DFT results

When ordered Cd₀.₅Zn₀.₅Se₀.₅Te₀.₅ (space group #160) (-0.8% biaxial strain in the (10-10) plane) is calculated with r2SCAN, the volume is 28 Å^3/atom.